Simulation summary

| Compound | Functional | Remark | ΔE_diss(0 K) [eV] |
|---|---|---|---|
| reaction AsS2(g) → AsS(g) + S(g) | PBE0-D3(BJ)//ωB97X-D3(BJ) | not checked against measurements | 2.76 |
| the gas-phase dissociation AlBr3(SMe2) → AlBr3 + Me2S | B2GP-PLYP-D3(BJ)//ωB97X-D3(BJ) | not checked against measurements | 1.31 |
| reaction SnH3(SiH3)(g) → SnH2(SiH3)(g) + H(g) | B2GP-PLYP-D3(BJ)//ωB97X-D3(BJ) | not checked against measurements | 3.05 |
| the gas-phase dissociation ZrF4(C2H4) → ZrF3(C2H4) + F | PBE0-D3(BJ)//ωB97X-D3(BJ) | not checked against measurements | 5.71 |
| gas-phase dissociation AlH3(SMe2) → AlH2(SMe2) + H | PBE0-D3(BJ)//ωB97X-D3(BJ) | not checked against measurements | 3.44 |
| reaction SiFCl3(g) → SiFCl2(g) + Cl(g) | CCSD(T)//ωB97X-D3(BJ) | not checked against measurements | 4.82 |
| reaction GaH2I(g) → GaHI(g) + H(g) | ωB97M-V//ωB97X-D3(BJ) | not checked against measurements | 3.24 |
| the gas-phase dissociation BiOF → BiF + O | r2SCAN-D4//ωB97X-D3(BJ) | not checked against measurements | 3.67 |